First-principles data

crystal; system; method; remark; thermodynamic threshold (T = 0 K) [eV]
the gas-phase dissociative ionization e⁻ + SnH(NH2) → SnH⁺ + NH2 + 2 e⁻; -; r2SCAN-D4//ωB97X-D3(BJ); not checked against measurements; 10.55
gas-phase dissociative electron attachment e⁻ + SnMe(NH2)2 → Sn(NH2)2⁻ + CH3; -; PBE0-D3(BJ)//ωB97X-D3(BJ); not checked against measurements; 0.77
RhF⁺ + O + 2e⁻ channel in electron ionization of gaseous RhOF; -; r2SCAN-D4//ωB97X-D3(BJ); not checked against measurements; 13.54
gas-phase dissociative attachment (e + Ir(C2H4)(CO) → CO + Ir(C2H4)⁻); -; CCSD(T)//ωB97X-D3(BJ); "not checked against measurements; a ground state's spin is unsure"; 1.37
NH2⁺ + CoCl + 2e⁻ fragmentation channel of gas-phase CoCl(NH2) under electron impact; -; r2SCAN-D4//ωB97X-D3(BJ); "not checked against measurements; an electronic state is unsure"; 14.49
gas-phase dissociative electron attachment e⁻ + SiMe(NH2)3 → SiMe(NH2)2 + NH2⁻; -; B2GP-PLYP-D3(BJ)//ωB97X-D3(BJ); not checked against measurements; 4.06
gas-phase dissociative ionization e⁻ + SnMe2(NH2) → SnMe(NH2) + CH3⁺ + 2 e⁻; -; ωB97M-V//ωB97X-D3(BJ); not checked against measurements; 10.97
gas-phase ion-pair formation e⁻ + SiMe2(OSiMe3)2 → (CH3)3SiOSi(CH3)OSi(CH3)3⁺ + CH3⁻ + e⁻; parent molecule: octamethyltrisiloxane; PBE0-D3(BJ)//ωB97X-D3(BJ); not checked against measurements; 9.52
neutral loss of SiCl3 on electron ionization of gaseous Si(SiCl3)Cl (products: SiCl⁺ + SiCl3 + 2 e⁻); -; CCSD(T)//ωB97X-D3(BJ); not checked against measurements; 9.86
gas-phase dissociative ionization e⁻ + Mg(vinyl)Cl → MgCl + C2H3⁺ + 2 e⁻; -; CCSD(T)//ωB97X-D3(BJ); not checked against measurements; 11.70
HfH2⁻ + O dissociation channel of electron attachment to an isolated Hf(O)H2 molecule; -; r2SCAN-D4//ωB97X-D3(BJ); not checked against measurements; 7.39
SiClBr2⁺ + F + 2e⁻ channel in electron ionization of gaseous SiFClBr2; -; PBE0-D3(BJ)//ωB97X-D3(BJ); not checked against measurements; 13.95
SnClI⁺ + I + 2e⁻ channel in electron ionization of gaseous SnClI2; -; B2GP-PLYP-D3(BJ)//ωB97X-D3(BJ); not checked against measurements; 10.08
H⁺ + HOSO3⁻ ion-pair channel of gas-phase H2SO4 under electron impact; parent molecule: sulfuric acid; PBE0-D3(BJ)//ωB97X-D3(BJ); not checked against measurements; 13.54
gas-phase dissociative electron attachment e⁻ + SnH3(OSiMe3) → SnH3⁻ + OSiMe3; -; PBE0-D3(BJ)//ωB97X-D3(BJ); not checked against measurements; 2.04
gas-phase DEA pathway from CF2ICF2I to I plus a CF2ICF2⁻ ion consisting of weakly bound subunits; parent molecule: tetrafluoro-1,2-diiodoethane; r2SCAN-D4//ωB97X-D3(BJ); not checked against measurements; -0.83